Calculations on ordered Hg0.5Zn0.5S (#156) (+6.75% shear deformation between [1-100] and [11-20]) with SevenNet-0 (machine-learned potential) yield a strain energy of 5.611 meV atom⁻¹ and a shear component of the stress tensor of 1.131 GPa. Calculations on molybdenum sulfoselenide (MoSeS) (#164) ((0001) biaxial strain, ε = +3.6%) with HSE06 yield a calculated minimum direct band gap of 1.776 eV. With PBE, we obtain for a sheet of iron thiogallate (FeGa2S4) (under an in-plane biaxial strain of +2.25%) an E_vac − EF of 4.25 eV. With rev-vdW-DF2, we obtain for Ag2CuSn (#6) (-0.8% strain applied along the [010] axis) an average DOS within approximately ±0.4 eV of the Fermi level of 0.258 states/eV per atom. With PBEsol, we obtain for ordered Hf0.75Ti0.25B (#65) (pressure: 12 GPa) an average DOS within approximately ±0.2 eV of the Fermi level of 0.493 states/eV per atom. With GFN1-xTB (tight binding), we obtain for MoWS4 (P-6m2) (-2% biaxial strain in the (0001) plane) (remark: doubtful: it relaxed to a cell whose proportions differ from the given one's by over 8%) a min. optical phonon freq. at Γ (imag. as negative) of 24.31 1/cm. With PBE, we obtain for ordered TiGe0.5Si1.5 (#21) (-1.2% strain applied along the [001] axis) an average DOS within approximately ±0.4 eV of the Fermi level of 0.363 states/eV per atom, a strain energy of 2.210 meV atom⁻¹ and a uniaxial tensile stress (negative in compression) of -3.595 GPa. With PBEsol, we obtain for lead(II) zirconate (PbZrO3) (#62) (remark: doubtful: it includes the strain energy of another functional's geometry) an energy per atom referenced to the Pm-3m structure of -39.06 meV atom⁻¹. With PBEsol, we obtain for Ir2Pd (I4/mmm) (-0.8% biaxial strain in the (001) plane) (remark: without LO-TO splitting) a highest-frequency Γ mode without LO–TO splitting of 196 1/cm. Calculations on Ga4Al2N3As3 (#156) ((0001) biaxial strain, ε = -3%) with rev-vdW-DF2 yield an average DOS within approximately ±0.4 eV of the Fermi level of 0.114 states/eV per atom. Calculations on ScTaO4 (C2/c) with r²SCAN yield a ρ of 7.245 g/cc, an avg. NN distance rNN of 1.944 Å, a lattice parameter a of 6.779 Å, a lattice parameter b of 10.62 Å, a c of 4.944 Å and a β (conventional cell) of 131.7 °. With r²SCAN, we obtain for tetragonal lead(II) titanate (#99) (pressure: 8 GPa) an orientationally averaged effective hole mass (harmonic average) of 0.453 m₀.